compound	space group	case	method	remark	result
Zn₂SSe	P3m1	-	DFT (PBE)	-	calculated widest gap near the Fermi level 1.263 eV; calculated gap between filled and empty levels 1.263 eV
VTiO₄	Cmmm	(100)-oriented surface, thickness t = 6.4 Å	r2SCAN meta-GGA	-	net moment 0.17 μB per atom
ZrSiS	P4/nmm	neutral Zr vacancy (V_{Zr}), 24-atom cell, μi = μi(pure element)	DFT (PBEsol)	doubtful: it includes the strain energy of another functional's geometry	defect formation energy 4.67 eV
ZnCdCl₂Br₂	Cm	nanosheet, number of layers: 1	DFT-LDA	-	ionization potential 7.39 eV
TiHfN₂	P6̄m2	(112̄0)-oriented surface, thickness t = 6.1 Å	DFT (PBEsol)	-	work function 3.82 eV
TiCu₄S₄	I4̄2m	(001)-oriented surface, thickness t = 21.4 Å	DFT (PBEsol)	-	electron affinity 4.66 eV
PbSe	-	sheet	DFT (PBEsol)	-	ionization potential 4.43 eV
Ba4Zr3SnP4Cl4	-	sheet	DFT (PBEsol)	-	mean distance to the nearest neighbour 2.748 Å; height between the outermost atoms 4.958 Å; lattice constant a 8.339 Å; mean distance from Sn to its 3 nearest neighbours 2.715 Å; mean distance from Zr to its 3 nearest neighbours 2.557 Å